Crystal & Space group & Method & Result \\
\hline
intermetallic Sr$_2$RhZn$_4$Ga$_3$ & P$\bar{4}$m2, No. 115 & r2SCAN & mean Bader basin volume (Sr) 18.7 Å³; mean Bader basin volume (Rh) 23.0 Å³; mean Bader basin volume (Zn) 18.1 Å³; mean Bader basin volume (Ga) 21.4 Å³ \\
intermetallic Mn$_3$Pt$_{12}$In & P4/mmm, No. 123 & r2SCAN & nearest neighbours (Mn–Pt) 2.75 Å; nearest neighbours (Pt–Pt) 2.76 Å; nearest neighbours (Pt–In) 2.78 Å \\
intermetallic Sc$_8$Co$_2$Bi & C2/m, No. 12 & r2SCAN & sizes of spin moments (with spin-orbit coupling, Co) 0.93 μB \\
bismuth scandium indium sulfide BiScIn$_2$S$_6$ & P2$_1$/m, No. 11 & r²SCAN+rVV10 shifted to the HSE06 gap & refractive index at 589 nm (at 43° from c) 2.87; refractive index at 589 nm (at 17° from a) 2.99; refractive index at 589 nm (along b) 3.03 \\